{"formula": "orthorhombic BaCu3Ga2", "sg": "Cmmm", "xc": "r²SCAN", "net moment [μB/atom]": 0.00}
{"formula": "chalcopyrite ZnGeP2", "sg": "I-42d", "case": "gap: own, wavelength: 589, thickness: 500", "observed": "refractive index 3.14 (at 2300 nm), size of the birefringence 0.04 (chalcopyrite, approximate)", "xc": "r²SCAN with independent particles and r²SCANh's gap, at long wavelengths", "long-wave refractive index by independent particles": 3.13, "long-wave birefringence by independent particles": 0.020}
{"formula": "monoclinic ZnNiSi2O6", "sg": "C2/c", "xc": "r²SCAN", "shear modulus [GPa]": 62, "Young's modulus [GPa]": 157}
{"formula": "tetragonal Li3Pd4Sb", "sg": "I4/mmm", "xc": "Meep, on r²SCAN", "wire-grid extinction ratio at 365 nm [dB]": 19.7, "wire-grid transmittance at 365 nm [%]": 63}